When a Ga atom (bonded to 4 O; 3.14 Å from the defect) at interstitial H (charge -1; as a hydroxyl; nearest metals Ga at 2.5 Å, Ga at 2.6 Å, In at 2.8 Å, In at 3.0 Å and In at 3.1 Å) in amorphous In-Ga oxide (In:Ga = 1:2) is calculated with r²SCAN (remark: such values missed their lab check; a learned potential made the glass; metals trap two of the electrons, and in HSE06 such forms are almost never as stable as charge +1; includes a lasting rearrangement of the glass), the ⁷¹Ga QCC (C_Q) is 13.6 MHz and the quadrupolar asymmetry is 0.43.
When WF6 on pristine β-Mo2N-type tetragonal W2N(001) (molecular adsorption, coverage 0.68 nm⁻²) is calculated with vdW-DF2 (remark: the same calculation in r2SCAN+rVV10 missed its lab check; the clean slab has a lower form in this method; partly dissociated, with a bond stretched by over 18%; the surface is metastable, as it has a lower form), the energy of adsorption, negative when adsorption is favorable is -2.99 eV.
When thermal atomic layer deposition of Ti5Si3 on the Si/Ti-terminated Ti5Si3(0001) surface using Ti(N(CH3)2)_4 followed by SiH3Cl (doses: 10 Pa for 2 s then 100 Pa for 10 s, with 5 s purges) is calculated with a mean-field microkinetic model on rev-vdW-DF2 (worse than guessing on published processes) (remark: this model missed its lab check; the model has no sink for the precursor's carbon, so any that stays limits growth; no growth of Ti5Si3, with solid SiC favoured; that may be false, as this functional puts deposition too far uphill), the net growth per cycle (GPC) of Si at 300 °C is 0.00 atoms/nm², the net growth per cycle (GPC) of Ti at 300 °C is 0.00 atoms/nm², the net growth per cycle (GPC) of Si at 400 °C is 0.00 atoms/nm² and the net growth per cycle (GPC) of Ti at 400 °C is 0.00 atoms/nm².
We ran r²SCAN on an interstitial Ni atom in organosilicate glass (SiCOH) with one methyl per three Si atoms (in the -1 charge state, mean over the most stable site of each cell) (remark: this method missed its lab check; the glass is a bond-switching model) and found that its minimum interatomic distance to Ni is 1.88 angstrom.
When one impact of a neutral 25 eV Ar atom on clean Si(100)-p(2×2) (buckled dimers) + 13.5 F/nm² (incident along the normal, aimed at a point 0.1 Å from the highest atom, which is F, on a line that passes 0.10 Å from F 1.0 Å above the top and 1.01 Å from Si 0.2 Å below the top, slab at 0 K, depths below the host's highest atom, negative above it) is calculated with r2SCAN molecular dynamics (remark: one trajectory, not a mean), the instantaneous separation r between the projectile and its nearest neighbour at 1.2 fs is 3.22 angstrom, the instantaneous separation r between the projectile and its nearest neighbour at 7.1 fs is 2.57 angstrom, the instantaneous separation r between the projectile and its nearest neighbour at 13.1 fs is 1.95 angstrom, the instantaneous separation r between the projectile and its nearest neighbour at 19.9 fs is 1.54 angstrom, the instantaneous separation r between the projectile and its nearest neighbour at 36.5 fs is 2.51 angstrom and the instantaneous separation r between the projectile and its nearest neighbour at 61.2 fs is 2.52 angstrom.
We ran r²SCAN on rock salt ZnO with Na on 4.17% of the cation sites and compensating vacancies on 2.08% of the O sites (stress-free, one quasi-random Zn46Na2O47 cell) (remark: the same calculation in r2SCAN+rVV10 missed its lab check) and found that its energy relative to the wurtzite phase is 161.0 meV per formula unit.
We ran harmonic transition-state theory on rev-vdW-DF2 on the decomposition of surface-bound HCOOH to surface-bound CHOH and O on Ir(111) with 2.9 coadsorbed PF3 per nm² (A = 1.03 nm²) (remark: this method missed its lab check on clean surfaces' barriers; any barrier to entering the layer is left out) and found that its log10(sr) at 300 °C, with sr the reactive sticking coefficient without blocking by the layer is -6.8.
When Ag on Sr's site in cubic SrTiO3 (space group Pm-3m) (in the growth that favours it most, with chemical potentials relative to the elements of 0 eV for Ag and -6.15 eV for Sr) is calculated with r2SCAN with HSE06 band edges (remark: not checked against measurements), the formation energy at the VBM for charge state +3 is -0.27 eV, the formation energy at the VBM for charge state +2 is 0.45 eV, the formation energy at the VBM for charge state +1 is 0.99 eV, the formation energy at the VBM for charge state -1 is 2.56 eV and the midgap formation energy is 0.89 eV.
We ran RPBE on rescaled r2SCAN geometries (VASP) on Pb on Au's site at the coherent twin boundary on (111) in Au (space group Fm-3m) (relative to its site in the bulk) (remark: not checked against measurements) and found that its site energy at 0.0 Å from the fault center (hexagonal stacking) is -0.054 eV and its site energy ΔE in a cubic (ABC) stacking environment, 2.4 Å from the central plane of the planar defect is -0.029 eV.
We ran PBEsol ΔSCF on r2SCAN+rVV10 geometries on a Cl atom (bonded to Ge of the surface) of the adsorbed product of the step Ge-H* + BCl3 → Ge-Cl* + BHCl2 on Ge(100)-(2×1), with one H on each dimer atom (coverage 0.78 per nm²) (remark: the product may have lower forms) and found that its BE(Cl 2p3/2) relative to E_vac of the surface prior to adsorption (single-line experimental calibration) is 203.08 eV.
We ran HISS on a near-interface dangling-bond defect on a C atom bonded to three Si atoms, in SiO2 on the polar (0001)/(000-1) surfaces of 4H-SiC (0.8 Å into the 4H-SiC from interface 2, the C face, (000-1), of 4H-SiC against SiO2, total charge 0, reaction: C-H + HF → C-F + H2) (remark: one path at one site in one model; not checked against measurements) and found that its energy of the initial state with respect to a lone neutral passivated site and a free HF molecule is -0.11 eV, its TS energy vs. isolated neutral passivated site + HF(g) is 5.28 eV, its final-state energy relative to the isolated neutral passivated site and gas-phase HF is 2.19 eV and its reaction energy at infinite separation of reactants and products is 2.11 eV.
When a Sc-on-Sb substitution in alpha-antimony telluride is calculated with DD-RSH-CAM, the closest scandium–tellurium distance, charge state 0 is 2.94 angstrom and the magnitude of the Sc displacement from its lattice site for defect charge 0 is 0.21 angstrom.
When perovskite BaZrO3 with 2 N substituting for O and 1 O vacancy per 8 formula units (lowest-energy configuration found, zero stress, space group Pm, pseudocubic axes with a ≤ b ≤ c) is calculated with PBEsol on r2SCAN+rVV10 geometries (remark: not checked against measurements), the average Born effective charge of O along the a axis is -3.06 e, the average Z*bb(O) is -2.96 e, the average Born effective charge of O along the c axis is -2.78 e, the average Born effective charge of N along the a axis is -2.15 e, the average Z*bb(N) is -3.74 e and the average Born effective charge of N along the c axis is -3.83 e.
We ran HISS on interstitial B near the interface of Si4O5N2 on Si(001) (0.5 Å into the amorphous Si4O5N2 from interface 2, bonded to 1 O + 2 Si at charge +1, bonded to 1 N + 1 O + 1 Si at charge -1) (remark: one site in one model; shallow levels aren't counted; includes a wider rearrangement of the stack; its depth differs with its charge) and found that its stable defect charge at EF − EV = 0, with EV that of Si is 1 e and its thermodynamically stable charge state for EF at the Si CBM is -1 e.
When a rutile-type TiO2–ZrO2 superlattice with (100) interfaces (alternating slabs of 7 and 1 cation planes, no applied stress, P2, directions indexed on the ideal rutile cell) is calculated with PBEsol on r2SCAN+rVV10 geometries (remark: not checked against measurements; the rutile cell can't hold a distortion that may lower it), the average Born effective charge of O along the a axis is -3.12 e, the average Z*bb(O) is -3.13 e and the average Born effective charge of O along the c axis is -3.73 e.
When the reaction Ga* + 3 F* + 2 Sn(acac)2(g) → Ga vacancy + GaF(acac)2(g) + 2 SnF(acac)(g) at a top Ga atom (originally bonded to 6 F) on GaF3(01-12) (6-fold coordinated site) (cell area 2.01 nm²) is calculated with RPBE//r2SCAN+rVV10 (remark: r2SCAN+rVV10 missed its lab check on which materials etch), the overall reaction energy per atom removed is 0.48 eV.
When AlCl3 adsorbate on the Al-terminated θ-CuAl2(001) surface carrying 2.2 hfac nm⁻² (1.83 nm² cell, hfac: hexafluoroacetylacetonate) is calculated with RPBE//rev-vdW-DF2 (remark: the same calculation in rev-vdW-DF2 missed its lab check on clean surfaces; the layer rearranges into a lower form than its reference; the search may have missed a lower arrangement of the layer; the clean surface's cell may differ in width), the ΔE_ads relative to the clean surface (positive = weaker adsorption) is 1.49 eV.
We ran r2SCAN+rVV10 on perovskite-phase BaTiO3 with Na occupying 1 of the Ba sites and Nb occupying 1 of the Ti sites in 8 formula units (single quasirandom supercell, fully relaxed at zero pressure, R3m phase, pseudocubic lattice parameters a ≤ b ≤ c) (remark: this method missed its lab check; the cell is polar, so this may be a frozen ferroelectric's response) and found that its ω_soft (E ∥ a) is 74 1/cm, its soft TO mode frequency for E ∥ b is 74 1/cm, its soft TO mode frequency for E ∥ c is 74 1/cm, its soft-mode fraction of the ionic dielectric constant along a is 0.18, its Δε_soft/ε_ion along b is 0.18 and its soft-mode share of the c-axis lattice permittivity is 0.18.
We ran DD-PBE0 on HSE06 geometries on the C-Cd pair (C_P–Cd_In) in indium phosphide (charge -1, spin 1/2, about C3v symmetry, nucleus: P with 3 In at 2.53 to 2.55 Å and 1 Cd at 2.56 Å, 4.3 Å from the atom with the most spin, mean of 3 alike) and found that its net unpaired spin inside the atomic Voronoi polyhedron is 0.025 electrons.
We ran HSE on the O-F pair (O_F–F_i) in calcium fluoride (space group Fm-3m) (minimum-energy configuration at every charge state) (remark: the supercell may bias an open shell's anisotropy; not checked against measurements) and found that its hydrostatic strain-induced shift in formation energy for charge state q = -1 at ΔV/V = -1.5%, with EF at the valence band maximum is 88 meV, its hydrostatic strain-induced shift in formation energy for charge state q = -1 at ΔV/V = +1.5%, with EF at the valence band maximum is -86 meV, its formation energy shift for q = -1 at EF = EV under -2% in-plane biaxial strain on (001), energetically preferred orientation is 99 meV, its formation energy shift for q = -1 at EF = EV under +2% in-plane biaxial strain on (001), energetically preferred orientation is -296 meV, its strain-induced shift in formation energy for the lowest-energy defect orientation, uniaxial stress along [110], -1% strain, q = -1, EF = E_VBM is 9 meV and its strain-induced shift in formation energy for the lowest-energy defect orientation, uniaxial stress along [110], +1% strain, q = -1, EF = E_VBM is -42 meV.
We ran ωB97M-V//ωB97X-D3(BJ) on the gas-phase ligand-exchange reaction Rh(hfac)(CO)2 + AlH(CH3)2 → RhH(CO)2 + Al(hfac)(CH3)2 (hfac: hexafluoroacetylacetonate) (remark: not checked against measurements) and found that its enthalpy of the singlet transition state for step 1 of 2 relative to the separated reactants at 298 K is -30.9 kJ mol⁻¹.
We ran r2SCAN on HSE06 geometries on a Pt-on-Si substitution in 3C-silicon carbide (space group F-43m) (3C polytype, charge -1, spin 3/2, about Td symmetry, nucleus: Pt with 4 C at 2.07 Å, part of the defect and with the most spin) and found that its net unpaired spin inside the atomic Voronoi polyhedron is 0.801 electrons.
When the gas-phase silylation NbCp(CO)4 + SiH4 → Nb(SiH3)(CO)4 + CpH is calculated with r2SCAN-D4 on a saddle from the learned potential OrbMol-v2 (remark: not checked against measurements; DFT didn't confirm this saddle), the relative electronic energy ΔE of the singlet TS (separated reactants as zero) is 292.6 kJ mol⁻¹.
We ran r²SCAN on a Zn atom (bonded to 5 O; to 4 O without the defect; 3.27 Å from the defect) at an O vacancy with one H 3.2 Å away (charge -1; as H on metal; the missing O was bonded to 1 In, 1 Ga and 2 Zn; the metals nearest to the vacant site are Ga at 1.5 Å, In at 1.9 Å, Zn at 2.2 Å, In at 3.0 Å and In at 3.6 Å) in amorphous In-Ga-Zn oxide (In:Ga:Zn = 2:1:2) (remark: not checked against measurements; a learned potential made the glass; metals trap two of the electrons, and in HSE06 such forms are almost never as stable as charge +1; without the cell's charged background, about 0.2 eV higher per unit of positive charge; with the core hole its sign may differ) and found that its initial-state Zn 1s core-level shift (CLS) from the mean Zn binding energy in the defect-free film is 0.08 eV and its initial-state contribution to the Zn 1s binding energy shift, referenced to the same atom with no defect present is -0.21 eV.
We ran rev-vdW-DF2//r2SCAN+rVV10 on the reaction Cr* + F* + Sn(acac)2(g) → Cr(acac)* + SnF(acac)(g) at a top Cr atom (originally bonded to 5 F) on CrF3(01-12) at its fivefold site (1.27 nm² cell) (remark: not checked against measurements; its electronic state is in doubt) and found that its ligand-uptake reaction energy is -1.62 eV.
We ran r²SCAN on the N-vacancy pair (N_O–v_O) in corundum (alumina) (M_tot = 0 μ_B at q = +3, M_tot = 1 μ_B at q = +2, metastable state at q = +2) (remark: it has rearranged away from the named sites; from an extrapolated curve; such values missed their lab check) and found that its Franck–Condon energy EFC in final charge state +3, from the ground-state geometry of initial charge state +2 is 2.08 eV.
When Bi on Zn's site in zinc-blende ZnS (space group F-43m) is calculated with HSE, the free-to-bound emission linewidth at 300 K (hole capture in charge state 0) is 0.45 eV.
We ran ωB97M-V/C-PCM//B3LYP-D4 on Ge cluster model GeH2(GeH3)-GeH3 undergoing Ge-Ge oxidation by HO2⁻ in water (oxidation in a single elementary step, 1 molar etchant, 2 more waters included explicitly) (remark: this method missed its lab check) and found that its ΔG(separated reactants → reactant complex) at 25 °C is 40.0 kJ mol⁻¹, its TS free energy vs. isolated reactants (2 new Ge-O bonds, Ge-Ge and O-O cleaved, H transfer) at 25 °C is 110.7 kJ mol⁻¹ and its G_rel of the product complex (25 °C, reference: infinitely separated reactants) is -317.0 kJ mol⁻¹.
We ran r²SCAN on a Li-on-Zn substitution in IGZO (space group P2/m) (Ga and Zn ordered in rows, charge -1, Cs symmetry, atom: the defect's Li, with 4 O as neighbours) and found that its highest single-atom vibrational wavenumber with all other atoms frozen is 441 1/cm, its Einstein wavenumber along the intermediate principal axis (all other atoms fixed) is 428 1/cm and its Einstein wavenumber along the softest principal axis (all other atoms fixed) is 390 1/cm.
When an ordered monolayer of the sulfonic acid C6H6O3S (R-SO3H → RSO3* + H*, R = phenyl, H* on a surface anion) on adsorbate-free rutile-type GeO2(110) is calculated with r2SCAN+rVV10 on rev-vdW-DF2 geometries (remark: this kind of calculation missed its lab check; sensitive to the slab's thickness; at one density or more, not every molecule is bonded to the surface; at one density or more, protons moved, so the layer isn't quite the equation's product), the most favourable monolayer density in terms of energy per molecule (of 2.8, 3.74 and 4.2) is 2.80 molecules/nm².
When a Zn atom (bonded to 4 O; 2.40 Å from the defect) at interstitial H (charge -1; as a hydroxyl; nearest metals Zn at 2.3 Å, Zn at 2.4 Å, Zn at 2.5 Å, In at 2.5 Å and Zn at 2.8 Å) in In-Ga-Zn oxide (amorphous, 5:1:6 metal atomic ratio) is calculated with LAK on r2SCAN geometries (remark: such values missed their lab check; a learned potential made the glass; it may ionize in a larger cell; metals trap two of the electrons, and in HSE06 such forms are almost never as stable as charge +1), the C_Q(⁶⁷Zn) is 16.4 MHz.
When a Ti atom (bonded to 3 N at 2.05 to 2.09 Å and 3 O at 2.13 to 2.18 Å; bonded to the added O; in the electrode's outer plane that the polarization points towards) at interstitial O (1.2 Å outside the electrode's outer plane that the polarization points towards) in a stack of orthorhombic Hf0.5Zr0.5O2 between TiN(111) electrodes with 5.6 more O per nm² is calculated with PBEsol ΔSCF on r2SCAN geometries (remark: atoms' shifts narrowly missed their lab check; one small model of the interface; the oxide has a head-to-head domain wall; includes a wider rearrangement of the stack; atoms move off their sites), the Ti 2p3/2 BE (vs. EF, calibrated to one measured line) is 455.38 eV, the Ti 2p binding energy shift with respect to the average peak position within the electrode without the defect is -0.21 eV, the initial-state (IS) core-level shift ΔEIS of Ti 2p, with the mean binding energy inside the electrode of the defect-free system taken as zero is -0.03 eV and the final-state contribution to the Ti 2p core-level shift relative to the mean line inside the electrode without the defect is -0.18 eV.